Simulation summary

With rev-vdW-DF2, we obtain for HCOOH adsorbed on Ir(111), with a quarter layer of O in fcc hollows (2×2) (coverage 0.98 per nm², intact) a shortest bond from adsorbate O to surface Ir of 2.16 Å.